DFT results

| Crystal | Symmetry | Method | Remark | Energy of mixing from MgZnO2 and MgZnSe2 in the P-6m2 structure [meV/atom] |
|---|---|---|---|---|
| Mg3Zn3Se4O2 | R32 | PBEsol+D3 | doubtful: the cell and its end members may not have kept one structure | 326.4 |